Compound, Symmetry, System, Theory, Result
CuScTiBSe2, P3m1, -, r2SCAN, formation energy -0.7 eV/atom
ordered Mg0.5Hg0.5O, R-3m, -, DD-RSH-CAM with spin-orbit coupling, computed band gap 4.1 eV
ordered Hg0.5Zn0.5Ga2O4, F-43m, -, HSE06, computed band gap 2.9 eV
Sc3O, P6_322, -, r2SCAN, density 3.52 g/cm³; energy above competing phases 33 meV/atom; states at Fermi level 0.91 per eV per atom
Cs4NiPdSbP3, Imm2, -, r2SCAN, lattice thermal conductivity along a at 300 K by the Boltzmann equation in r2SCAN 0.34 W/(m K); lattice thermal conductivity along b at 300 K by the Boltzmann equation in r2SCAN 0.30 W/(m K); lattice thermal conductivity along c at 300 K by the Boltzmann equation in r2SCAN 0.22 W/(m K); free path beyond which half of the heat is carried at 300 K by the Boltzmann equation in r2SCAN 9.2 nm; mean lattice thermal conductivity with one isotope of each element at 300 K by the Boltzmann equation in r2SCAN 0.29 W/(m K); share of the heat-carrying phonons' scattering that is by four-phonon collisions at 300 K by the Boltzmann equation in r2SCAN 19.1 %
CaPb4Te5, C2/m, "wavelength: 850, thickness: 600, diameter: 5, bias: 1.2, gap: HSE06, bands: hse06", "HSE06, with r2SCAN's spin-orbit correction", computed band gap in the photodiode 0.69 eV
ZnAu2GeS4, P-4, -, r2SCAN, computed band gap 2.7 eV
Li2HfTiRhIrGeSi, R3m, -, r2SCAN, magnetic moment 0.0 μB/atom
Ta5AlSb2(100) slab, I4/mcm, -, PBEsol, work function 4.2 eV
Mn5Ni2Bi4, F-43m, -, r2SCAN, formation energy -0.1 eV/atom
RbPO3 (rubidium polyphosphate), P-42_1c, -, r2SCAN, shear modulus 14 GPa; Young's modulus 35 GPa
Hf2ZrInB4, P3m1, -, r2SCAN, formation energy -0.9 eV/atom
Cd2SnSiAs4, I-4, -, HSE06, formation energy -0.2 eV/atom
Sc2CuN, P4/nmm, -, r2SCAN, formation energy -1.2 eV/atom
BiAsO2S, P2_1/c, -, r2SCAN+D4, static dielectric constant 22
CsGa5Te8, I-4m2, -, r2SCAN+rVV10, density 5.38 g/cm³; energy above competing phases 4 meV/atom; cohesive energy 3.07 eV/atom